Simulation summary

Formula; Space group; System; Method; Remark; Result; experiment
lanthanum rhenium chloride La7ReCl12; R-3; -; r2SCAN+rVV10; -; "electron mass (in the ab plane) 29 m_e; electron mass (along c) 0.72 m_e"; -
Zr-Au-Al compound Zr2AuAl2; P4/mbm; -; r²SCAN; -; "field gradient Vzz (Au) -3.48 ×10²¹ V/m²; field gradient's asymmetry (Au) 0.00"; -
cesium sodium chromium bromide Cs2NaCrBr6; P-3m1; -; r2SCAN+SOC; -; "orbital moments (spins along [−0.17 0.17 1], Cr) 0.016 μB; orbital moments (spins along [−0.17 0.17 1], Br) 0.003 μB"; -
Ca3Al2Si3O12; Ia-3d; Ca vacancy; DD-RSH-CAM; -; "transition level above valence band (0/-1) 2.33 eV; transition level below conduction band (0/-1) 6.85 eV"; -
baddeleyite-type HfO2; -; W(Hf)-O(i) associate; r²SCAN; W_Hf–O_i(+2) is lower with its parts further apart; metastable transition level above valence band (+3/+2) -0.04 eV; -
Sb2TeSe2; R3m; Sn(Sb), site 3a at 0 0 0.21; HSE; -; "transition level above valence band (0/-1) 0.00 eV; transition level below conduction band (0/-1) 0.64 eV"; -
CaBi2O4; Imma; -; HSE06+SOC; -; undoped Seebeck coefficient (b, 900 K) 30 μV/K; -
cesium thallium neptunium fluoride CsTlNpF6; P312; -; r²SCAN; -; volume 25.2 Å³/atom; -
palladium gold antimonide Pd14AuSb; Amm2; 197Au nuclear gamma resonance (NGR) spectrum; r²SCAN; -; "quadrupole splitting (Au) 1.61 mm/s; field gradient Vzz (Au) 15.0 ×10²¹ V/m²; field gradient's asymmetry (Au) 0.24"; -
lanthanum copper gallium selenide La2CuGaSe5; Cmc2_1; Cu(Ga); r2SCAN+rVV10 with HSE06 band edges; further charges may be stable; "relaxation energy (electron capture at charge -1) 0.19 eV; mean phonon energy (electron capture at charge -1) 19 meV; lower bound on the Huang Rhys factor (electron capture at charge -1) 9.9; classical barrier to nonradiative capture (electron capture at charge -1) 0.27 eV; emission peak if radiative (electron capture at charge -1) 0.46 eV; emission width at 300 K (electron capture at charge -1) 0.24 eV"; -
rutile SnO2; -; -; MS2; -; calculated least direct gap 1.37 eV; band gap 3.7 eV (rutile, 0 K)
Sc2MnRu5B2; P4/mbm; -; r2SCAN+SOC; -; "orbital moments (spins along c, Mn) 0.018 μB; orbital moments (spins along c, B) -0.001 μB; orbital moments (spins along a, Mn) 0.022 μB; orbital moments (spins along a, B) -0.002 μB"; -